First-principles data

[HISS] TiSiO4, (010) film, about 9 Å thick (on the ordered crystal's own axes), with Se for the outermost O (remark: doubtful: the run may have ended in a false, metastable or unconverged electronic or spin state): largest atomic spin magnetic moment = 0.725 μB